LaTi4N6 (space group Cmcm, orthorhombic) by r2SCAN meta-GGA -> minimum plasma frequency over all directions 1.42 eV, plasma frequency maximized over polarization directions 3.73 eV, plasma frequency along the a axis 3.73 eV, intraband plasma frequency for b-axis polarisation 1.69 eV, plasma frequency along the c axis 1.42 eV, RMS Fermi velocity v_F,rms 3.35 10⁵ m/s